crystal	space group	system	measured	theory	remark	result
Ba2AlGaSn2H2	P3m1	1 + 1 superlattice	-	PET-MAD-S 1.6 (machine-learned potential)	-	C44 32.76 GPa; Poisson's ratio (Hill) 0.212; aggregate compressional wave velocity VP 3.961 km/s; vt (polycrystal) 2.393 km/s; Debye characteristic temperature from elastic data 272.2 K
CoFeSi₂Y	I-4m2	-	-	PET-OMat-S (machine-learned potential)	-	C44 98.12 GPa; ω_max(Γ) of the simulation cell 416.5 cm^-1; Poisson's ratio (Hill) 0.233; aggregate compressional wave velocity VP 6.825 km/s; vt (polycrystal) 4.028 km/s; Debye characteristic temperature from elastic data 541.4 K
RbAgCdSe2	I-4m2	-	-	MACE-MPA-0+D3(BJ) (machine-learned potential)	-	C44 10.32 GPa; ω_max(Γ) of the simulation cell 147.3 cm^-1; Poisson's ratio (Hill) 0.292; aggregate compressional wave velocity VP 2.753 km/s; vt (polycrystal) 1.493 km/s; Debye characteristic temperature from elastic data 165.2 K
Se₄SnZr	I-4	-	-	PBEsol	-	C44 9.42 GPa; Poisson's ratio (Hill) 0.298; aggregate compressional wave velocity VP 2.153 km/s; vt (polycrystal) 1.156 km/s; Debye characteristic temperature from elastic data 123.1 K
AlAu₂Sc₄Zn	R-3m	-	-	MACE-MPA-0 (machine-learned potential)	-	C44 31.79 GPa; ω_max(Γ) of the simulation cell 240.8 cm^-1; Poisson's ratio (Hill) 0.302; aggregate compressional wave velocity VP 4.225 km/s; vt (polycrystal) 2.248 km/s; Debye characteristic temperature from elastic data 277.8 K
NiO	P42/mmc	-	NiO (Fm-3m): longitudinal speed of sound 6.58 km/s (298 K), transverse speed of sound 3.68 km/s (293 K); NiO (NaCl-type, Fm-3m): Debye temperature 595 K (T -> 0 K); NiO (trigonal, R-3m): Poisson's ratio 0.278 (single crystal, 296 K, Hill average from single-crystal constants, ultrasonic pulse)	r2SCAN	-	C44 45.43 GPa; Poisson's ratio (Hill) 0.366; aggregate compressional wave velocity VP 6.815 km/s; vt (polycrystal) 3.130 km/s; Debye characteristic temperature from elastic data 493.2 K
CuMnNaSeTe	P3m1	m/n superlattice, m = 1, n = 1	-	PBEsol	-	C44 15.38 GPa; ω_max(Γ) of the simulation cell 225.1 cm^-1; maximum site-projected spin moment 4.108 Bohr magnetons; Poisson's ratio (Hill) 0.306; aggregate compressional wave velocity VP 3.415 km/s; vt (polycrystal) 1.805 km/s
S₄SnZr	I-4	-	-	PET-OMat-S (machine-learned potential)	-	C44 8.42 GPa; ω_max(Γ) of the simulation cell 366.9 cm^-1; Poisson's ratio (Hill) 0.236; aggregate compressional wave velocity VP 2.400 km/s; vt (polycrystal) 1.411 km/s; Debye characteristic temperature from elastic data 147.0 K
Ge₂LaPdSi	I4mm	-	-	PET-OMat-S (machine-learned potential)	-	C44 48.64 GPa; Poisson's ratio (Hill) 0.302; aggregate compressional wave velocity VP 4.621 km/s; vt (polycrystal) 2.462 km/s; Debye characteristic temperature from elastic data 302.8 K
Al₂Ga₂P₃Sb	P3m1	-	-	MACE-MPA-0 (machine-learned potential)	-	C44 33.03 GPa; Poisson's ratio (Hill) 0.300; theoretical Vickers hardness (Hv, empirical model) 5.348 GPa; aggregate compressional wave velocity VP 5.787 km/s; vt (polycrystal) 3.091 km/s; Debye characteristic temperature from elastic data 362.2 K
TaNbB4	P6/mmm	1 + 1 superlattice	-	HSE06	-	C44 235.2 GPa; Poisson's ratio (Hill) 0.209; aggregate compressional wave velocity VP 8.027 km/s; vt (polycrystal) 4.870 km/s; Debye characteristic temperature from elastic data 767.7 K
Pt4NiCu3	P4/mmm	-	-	SevenNet-0 (machine-learned potential)	-	C44 74.48 GPa; ω_max(Γ) of the simulation cell 219.1 cm^-1; Poisson's ratio (Hill) 0.366; aggregate compressional wave velocity VP 4.328 km/s; vt (polycrystal) 1.988 km/s; Debye characteristic temperature from elastic data 277.4 K
CdGa₂O₅Zn	R3m	m/n superlattice, m = 1, n = 1	-	MACE-MPA-0 (machine-learned potential)	-	C44 28.95 GPa; ω_max(Γ) of the simulation cell 576.9 cm^-1; Poisson's ratio (Hill) 0.395; aggregate compressional wave velocity VP 5.495 km/s; vt (polycrystal) 2.288 km/s; Debye characteristic temperature from elastic data 334.5 K
MnCu4ZnAl2	P4/mmm	-	-	PET-OMat-S (machine-learned potential)	-	C44 89.74 GPa; Poisson's ratio (Hill) 0.358; aggregate compressional wave velocity VP 5.000 km/s; vt (polycrystal) 2.354 km/s; Debye characteristic temperature from elastic data 335.2 K
AgBr₄Cu₂	P-42m	-	-	PET-MAD-S 1.6 (machine-learned potential)	-	C44 5.07 GPa; ω_max(Γ) of the simulation cell 189.9 cm^-1; Poisson's ratio (Hill) 0.396; aggregate compressional wave velocity VP 2.368 km/s; vt (polycrystal) 0.984 km/s; Debye characteristic temperature from elastic data 110.3 K
Mn₃RhZr₄	P4/mmm	-	-	PET-OMat-S (machine-learned potential)	-	C44 35.16 GPa; ω_max(Γ) of the simulation cell 254.5 cm^-1; Poisson's ratio (Hill) 0.345; aggregate compressional wave velocity VP 5.117 km/s; vt (polycrystal) 2.491 km/s; Debye characteristic temperature from elastic data 326.6 K
VCrGaC	P-3m1	-	-	PET-OMat-S (machine-learned potential)	-	C44 137.2 GPa; Poisson's ratio (Hill) 0.216; aggregate compressional wave velocity VP 6.901 km/s; vt (polycrystal) 4.153 km/s; Debye characteristic temperature from elastic data 604.1 K
AsHgP	R3m	-	-	MACE-MPA-0 (machine-learned potential)	-	C44 3.67 GPa; Poisson's ratio (Hill) 0.295
Ga₄NdSb₂Y	P4/mmm	m/n superlattice, m = 1, n = 1	-	SevenNet-l3i5 (machine-learned potential)	-	C44 17.56 GPa; Poisson's ratio (Hill) 0.381; aggregate compressional wave velocity VP 3.325 km/s; vt (polycrystal) 1.458 km/s; Debye characteristic temperature from elastic data 171.7 K
MgNSr₂Zn	P4/mmm	-	-	PET-MAD-S 1.6 (machine-learned potential)	-	C44 35.20 GPa; ω_max(Γ) of the simulation cell 577.9 cm^-1; Poisson's ratio (Hill) 0.230; aggregate compressional wave velocity VP 4.720 km/s; vt (polycrystal) 2.795 km/s; Debye characteristic temperature from elastic data 318.7 K
FeMnNi₂	P4/mmm	m/n superlattice, m = 1, n = 1	-	MEAM (force field)	not the ground state	C44 79.38 GPa; Poisson's ratio (Hill) 0.326; aggregate compressional wave velocity VP 5.615 km/s; vt (polycrystal) 2.851 km/s; Debye characteristic temperature from elastic data 420.3 K
C₄Cu₂KRb	P4/mmm	m/n superlattice, m = 1, n = 1	-	PET-MAD-S 1.6+D3(BJ) (machine-learned potential)	-	C44 1.49 GPa; Poisson's ratio (Hill) 0.292
AlRh₄TiZn₂	P4/mmm	-	-	PET-MAD-S 1.6 (machine-learned potential)	-	C44 102.6 GPa; Poisson's ratio (Hill) 0.279; aggregate compressional wave velocity VP 5.640 km/s; vt (polycrystal) 3.124 km/s; Debye characteristic temperature from elastic data 433.9 K
AgFeY₂	P4/mmm	-	-	PET-OMat-S (machine-learned potential)	-	C44 25.64 GPa; Poisson's ratio (Hill) 0.342; aggregate compressional wave velocity VP 3.946 km/s; vt (polycrystal) 1.932 km/s; Debye characteristic temperature from elastic data 233.2 K
Ru₂Si₂Zr	I4/mmm	-	-	PET-OMAD-S (machine-learned potential)	-	C44 73.19 GPa; Poisson's ratio (Hill) 0.322; aggregate compressional wave velocity VP 6.186 km/s; vt (polycrystal) 3.173 km/s; Debye characteristic temperature from elastic data 426.6 K
TiV₃	P4/nmm	-	-	PET-MAD-S 1.6 (machine-learned potential)	-	C44 17.99 GPa; Poisson's ratio (Hill) 0.404; aggregate compressional wave velocity VP 4.999 km/s; vt (polycrystal) 2.010 km/s; Debye characteristic temperature from elastic data 278.4 K
AlNbRu₂	P4/mmm	-	-	PET-OMat-S (machine-learned potential)	-	C44 113.2 GPa; Poisson's ratio (Hill) 0.288; aggregate compressional wave velocity VP 6.383 km/s; vt (polycrystal) 3.482 km/s; Debye characteristic temperature from elastic data 470.1 K
Mo₃Nb₂Ta₄W₃	R-3m	m/n superlattice, m = 1, n = 1	-	PET-OMAD-S (machine-learned potential)	-	C44 63.45 GPa; Poisson's ratio (Hill) 0.356; aggregate compressional wave velocity VP 4.754 km/s; vt (polycrystal) 2.247 km/s; Debye characteristic temperature from elastic data 292.1 K
Bi₂NiSn	P3m1	-	-	MACE-MPA-0 (machine-learned potential)	-	C44 4.15 GPa; ω_max(Γ) of the simulation cell 178.2 cm^-1; Poisson's ratio (Hill) 0.432; aggregate compressional wave velocity VP 2.486 km/s; vt (polycrystal) 0.862 km/s; Debye characteristic temperature from elastic data 92.19 K
AlMoNbW	P4/mmm	m/n superlattice, m = 1, n = 1	-	PET-MAD-S 1.6 (machine-learned potential)	-	C44 117.0 GPa; Poisson's ratio (Hill) 0.323; aggregate compressional wave velocity VP 5.364 km/s; vt (polycrystal) 2.742 km/s; Debye characteristic temperature from elastic data 363.9 K
IrRu₂Zr₃	P4/mmm	-	-	SevenNet-0 (machine-learned potential)	-	C44 35.51 GPa; ω_max(Γ) of the simulation cell 176.0 cm^-1; Poisson's ratio (Hill) 0.447; aggregate compressional wave velocity VP 4.531 km/s; vt (polycrystal) 1.399 km/s; Debye characteristic temperature from elastic data 181.5 K
HP3-S₂Si	-	-	-	optB88-vdW	-	C44 42.82 GPa; Poisson's ratio (Hill) 0.229; aggregate compressional wave velocity VP 5.205 km/s; vt (polycrystal) 3.086 km/s; Debye characteristic temperature from elastic data 363.6 K